{"formula": "gaseous Ni(dmap)2", "case": "name: bis(1-dimethylamino-2-propoxo)nickel", "xc": "ωB97M-V//ωB97X-D3(BJ)", "Ni 3d AO contribution to the ionized MO (vertical ionization) [%]": 73, "O 2p AO contribution to the ionized MO (vertical ionization) [%]": 23, "root-mean-square (RMS) radius of the orbital from which the electron is removed in vertical ionization [Å]": 1.3}
{"formula": "gaseous Ni(C2H4)(CO)3", "case": "name: tricarbonyl(ethylene)nickel", "xc": "ωB97M-V//ωB97X-D3(BJ)", "Ni 3d AO contribution to the ionized MO (vertical ionization) [%]": 76, "C 2p AO contribution to the ionized MO (vertical ionization) [%]": 9, "C 2s AO contribution to the ionized MO (vertical ionization) [%]": 6, "O 2p AO contribution to the ionized MO (vertical ionization) [%]": 5, "root-mean-square (RMS) radius of the orbital from which the electron is removed in vertical ionization [Å]": 1.2}
{"formula": "gaseous NiCl", "case": "name: nickel monochloride", "xc": "ωB97M-V//ωB97X-D3(BJ)", "remark": "an electronic state is unsure; not a one-electron transition, so may not be a spectrum's first strong band", "Ni 3d AO contribution to the ionized MO (vertical ionization) [%]": 68, "Cl 3p AO contribution to the ionized MO (vertical ionization) [%]": 31, "root-mean-square (RMS) radius of the orbital from which the electron is removed in vertical ionization [Å]": 1.3}
{"formula": "gaseous Ni(CO)(PMe3)", "case": "name: carbonyl(trimethylphosphine)nickel", "xc": "ωB97M-V//ωB97X-D3(BJ)", "Ni 3d AO contribution to the ionized MO (vertical ionization) [%]": 72, "Ni 4s AO contribution to the ionized MO (vertical ionization) [%]": 25, "root-mean-square (RMS) radius of the orbital from which the electron is removed in vertical ionization [Å]": 1.1}